First-principles data

Si(100)-(2×1) fully terminated by H–Si–Si–OH dimers, all oriented the same way along the row, reaction O-H* + O-SiH3* → (O)2SiH2* + H2 (later ligand exchange; following O-H* + SiH3(NiPr2) → O-SiH3* + HNiPr2; the grafted Si is bonded to one O of the surface), 1.18 nm² cell by HSE06-D3(BJ)//r²SCAN+rVV10 with a CCSD(T) cluster correction (remark: r2SCAN+rVV10 missed its lab check on barriers; may be largely strain) => activation barrier 1.83 eV, reverse barrier (from the adsorbed products) 2.50 eV
hydroxylated monoclinic-phase HfO2 (-111), OH site density 2.3 per nm² terminal plus 2.3 per nm² bridging, reaction O-H* + O-AlMe(OiPr)* → (O)2Al(OiPr)* + CH4 (later ligand exchange; following O-H* + AlMe2(OiPr) → O-AlMe(OiPr)* + CH4; the grafted Al is bonded to one O and one OH of the surface), 1.31 nm² cell by ωB97M-V//r²SCAN+rVV10 (remark: r2SCAN+rVV10 missed its lab check on barriers) => activation barrier 1.91 eV, reverse barrier (from the adsorbed products) 1.12 eV
bare α-quartz SiO2(0001) closed by siloxane bridges, etch step (*O)3SiF + H2O(g) → (*O)2SiF(OH) + *OH (H2O breaking the Si-O back bond; once the site has reacted with 1 HF), 1.44 nm² cell by HSE06-D3(BJ)//r²SCAN+rVV10 with a ωB97M-V cluster correction (remark: r2SCAN+rVV10 missed its lab check on barriers) => activation barrier (from the adsorbed state) 1.42 eV, transition-state energy (relative to the separated reactants) 1.15 eV, reverse barrier 1.03 eV, overall barrier (largest rise from any state to a later one) 1.42 eV
clean ZnS(110) in the B3 (zinc-blende) structure, etch step SF6(g) → F and SF5, at the surface (SF6 breaking its S-F bond), 1.22 nm² cell by rev-vdW-DF2//r²SCAN+rVV10 (remark: not checked against measurements; a lower path may exist; no saddle was found; other bonds change too) => activation barrier (from the adsorbed state) 1.10 eV, overall barrier (largest rise from any state to a later one) 1.10 eV
4H-SiC(0001), with one H on each top Si atom, reaction Si-H* + SiH3(NiPr2) → Si-SiH3* + HNiPr2 (ligand exchange on a hydrogen-ended surface), 0.98 nm² cell by HSE06-D3(BJ)//r²SCAN+rVV10 with a ωB97M-V cluster correction (remark: not checked against measurements; a lower path may exist; on the hexagonally stacked one of this polytype's two terraces) => activation barrier (largest rise from a minimum to a saddle) 2.11 eV, transition-state energy (relative to the separated reactants) 1.56 eV, reverse barrier (largest rise from a minimum to a saddle) 1.68 eV, overall barrier (largest rise from any state to a later one, desorption included) 2.11 eV
hydroxylated rutile SnO2(110) with 4.7 on-top OH and 4.7 bridging OH per square nanometre, reaction O-H* + O-SnMe3* → (O)2SnMe2* + CH4 (later ligand exchange; following O-H* + SnMe4 → O-SnMe3* + CH4; the grafted Sn is bonded to one O of the surface), 1.29 nm² cell by rev-vdW-DF2//r²SCAN+rVV10 (remark: r2SCAN+rVV10 missed its lab check on barriers; sensitive to the slab's thickness) => activation barrier 1.13 eV, reverse barrier (from the adsorbed products) 1.46 eV
GaN(10-10), with one NH2 on each top Ga and one H on each top N, etch step *Ga + *NH + HF(g) + HF(g) → *Ga-F + *NH-H + HF(g) (HF splitting its H-F bond over Ga and NH, with a second HF as the proton's relay), 0.99 nm² cell by RPBE//r²SCAN+rVV10 (remark: not checked against measurements; a higher saddle may lie on the way; other bonds change too; the products lie above the transition state; the saddle covers only a later part of the step; the saddle may be that of another motion) => activation barrier (from the start of the path) 0.02 eV, transition-state energy (relative to the separated reactants) -1.35 eV, overall barrier (largest rise from any state to a later one, desorption included) 1.65 eV
β2 phase of the otherwise clean GaAs(001)-(2×4) surface, reaction C2H5* + H* → C2H6(g) (recombinative desorption) at a threefold atom at the trench's edge and the dimer atom that it bears (Ga-C2H5 and As-H), 2.55 nm² cell by ωB97M-V//r²SCAN+rVV10 (remark: r2SCAN+rVV10 missed its lab check on barriers; a higher saddle may lie on the way; the surface rearranged as it relaxed) => activation barrier 2.03 eV, reverse barrier (from the adsorbed products) 2.20 eV
iodine-passivated Ge(100)-2×1 surface with one iodine atom on each dimer atom, etch step (*Ge)2(*GeI)GeI + HI(g) → (*Ge)2GeI2 + *GeHI (HI breaking the Ge-Ge dimer bond), 1.28 nm² cell by RPBE//r²SCAN+rVV10 (remark: r2SCAN+rVV10 missed its lab check on barriers) => activation barrier (from the adsorbed state) 2.93 eV, transition-state energy (relative to the separated reactants) 2.97 eV, reverse barrier 0.86 eV, overall barrier (largest rise from any state to a later one) 2.97 eV
In0.5Ga0.5As(110) (clean surface), etch step *InF + HF(g) → *InF-F + H (on 1 As) (HF splitting its H-F bond; once the site has reacted with 1 HF), 1.46 nm² cell by RPBE//r²SCAN+rVV10 (remark: not checked against measurements; a higher saddle may lie on the way; the alloy is an ordered stand-in; the saddle covers only a later part of the step) => activation barrier (from the adsorbed state) 0.90 eV, transition-state energy (relative to the separated reactants) 0.19 eV
hydrogenated amorphous silicon (a-Si:H) containing 10% hydrogen (H12Si108 supercell), reaction Si-H + CH3OH → Si-OCH3 + H2 of one molecule with one Si-H bond, at one 1.5 Å bond picked for a low transition state, with the attacked Si bonded to H at 1.50, Si at 2.35, Si at 2.45 and Si at 2.49 Å, and the leaving H to 1 Si by rev-vdW-DF2 on r²SCAN+rVV10 geometries (remark: barely checked against measurements; a learned potential made the glass; other bonds change too; probably about 0.2 eV too low, to judge by coupled cluster on molecules) => activation barrier (from the molecule's lowest state beside the bond) 1.54 eV
fluorinated (110) surface of rutile GeO2, with terminal and bridging F at 5.6 and 5.6 nm⁻² respectively, etch step *GeF + *O + HF(g) + HF(g) → *GeF-F + *O-H + HF(g) (HF splitting its H-F bond over GeF and O, with a second HF as the proton's relay), 1.07 nm² cell by HSE06-D3(BJ)//r²SCAN+rVV10 (remark: not checked against measurements; other bonds change too; sensitive to the slab's thickness) => activation barrier (from the adsorbed state) 2.80 eV, transition-state energy (relative to the separated reactants) 2.15 eV, reverse barrier (from the adsorbed products) 1.09 eV